{"compound": "Co", "space_group": "Fm-3m", "system": "(111) surface, 10.0 Å film", "method": "GGA-PBEsol", "net moment [μB per atom]": 1.65}
{"compound": "tetragonal Ir₂NiO₆", "space_group": "P4₂/mnm", "system": "(101) slab, 8.0 Å thick film", "method": "BEEF-vdW", "net moment [μB per atom]": 0.08}
{"compound": "TaCo3", "space_group": "I4/mmm", "system": "(100) surface, 9.0 Å film", "method": "r²SCAN", "net moment [μB per atom]": 0.77}
{"compound": "monoclinic TlNi₃O₆", "space_group": "C2/m", "system": "(100) slab, 9.4 Å thick film", "method": "HSE", "net moment [μB per atom]": 0.20}
{"compound": "MnIr4", "space_group": "I4/m", "system": "(001) surface, 3.8 Å film", "method": "HSE", "remark": "not the ground state; doubtful", "net moment [μB per atom]": 1.05}
{"compound": "tetragonal SmCuSb₂", "space_group": "P4/nmm", "method": "HSE", "net moment [μB per atom]": 1.43}
{"compound": "Ti3AlIr4Co16", "space_group": "P-43m", "method": "r²SCAN", "remark": "doubtful", "net moment [μB per atom]": 1.17}
{"compound": "hexagonal close-packed nickel", "experiment": "Ni (fcc, Fm-3m): saturation moment per atom 0.6 μB", "method": "GGA-PBEsol", "remark": "doubtful", "net moment [μB per atom]": 0.65}